DFT-r2SCAN predicts that a neutral iridium-on-nickel antisite in a sheet of Ni3IrSe8 (36-site supercell) has a separation of the outermost nuclei along the surface normal of 2.688 Å, a mean outward NN displacement Δr around the defect of 0.092 Å and a maximum host-atom displacement of 0.115 Å.

DFT-PBEsol predicts that a neutral sulfur-on-selenium antisite (3-fold site) in a sheet of Sb6S4Se2Te3 (30-site supercell) has a separation of the outermost nuclei along the surface normal of 7.124 Å, a mean outward NN displacement Δr around the defect of -0.017 Å and a maximum host-atom displacement of 0.033 Å.